YNi2In4 (space group No. 139) | DFT (PBEsol) | cell volume per atom: 19 Å^3/atom
Ba4Ga4AlSi3 (space group No. 121) | r2SCAN meta-GGA (remark: doubtful) | enthalpy of mixing ΔH_mix from the P4/nmm end members BaGaAl and BaGaSi: 9.167 meV/atom
VSi2 (space group No. 70), (100) in-plane biaxial strain of -1.5% | DFT-LDA | calculated VBM–CBM gap: 0.0 eV [experiment: unstrained VSi2 (P6222): band gap = 0 eV (a metal, no gap)]
Cs3RbPd2Te4 (space group No. 5) | PBEsol+DMFT | maximum long-time d-shell magnetic moment in the paramagnetic phase: 0.000 Bohr magnetons | largest instantaneous d-shell moment m_inst: 0.704 Bohr magnetons
CsRb3Se2 (space group P-4m2) | HSE06 hybrid DFT | cell volume per atom: 45 Å^3/atom
ZrPtAl (space group No. 189) | PBEsol+SOC | DOS within ~0.2 eV of E_F: 0.442 states/eV per atom
YKSe2 (space group No. 164) | r2SCAN meta-GGA | lowest ω_opt(Γ) (< 0 if imaginary): 83.46 cm⁻¹ | average lattice thermal conductivity at room temperature: 4.151 W/m-K | κ_L perpendicular to c at room temperature: 5.318 W/m-K | phonon thermal conductivity along the c-axis at room temperature: 1.815 W/m-K | direction-averaged lattice contribution to the thermal conductivity at room temperature with every element isotopically pure: 4.235 W/m-K
Be6S5O (space group No. 157), (0001) in-plane biaxial strain of -0.8% | PBEsol+D3(BJ) | strain-induced change in total energy: 1.377 meV/atom | average of the two in-plane principal stresses (tension taken as positive): -2.261 GPa